With HSE06@PBE, we obtain for ordered Mg$_{0.75}$Zn$_{0.25}$S(110) [#123] (thickness t = 12.7 Å) an electron affinity of 3.5 eV.
With optB86b-vdW, we obtain for a freestanding sheet of Mo$_3$Se$_5$Te [#8] (layer count 1) (remark: doubtful) an electron affinity of 3.9 eV.
With DFT-LDA, we obtain for a freestanding sheet of PbBr$_2$ [#64] (2 ML) an electron affinity of 4.7 eV.
With HSE06@PBE, we obtain for the (100) surface of SrLaGaO4 [I4mm] (9.6 Å film) an electron affinity of 1.5 eV.
Calculations on a (001) film of MgZnO2 (about 11 Å thick) with GGA-PBE yield an electron affinity of 3.0 eV.
With GGA-PBE, we obtain for Ta$_2$CaO$_6$(100) [#136] (thickness t = 7.4 Å) an electron affinity of 4.5 eV.
Calculations on ordered In$_{0.5}$Ga$_{0.5}$As$_{0.5}$Sb$_{0.5}$(11$\bar{2}$0) [#156] (thickness t = 6.5 Å) with PW91 yield an electron affinity of 4.3 eV.
With GGA-PBE, we obtain for a freestanding sheet of ordered W$_{0.5}$Mo$_{0.5}$O$_3$ [#26] (2 ML) (remark: doubtful) an electron affinity of 8.3 eV.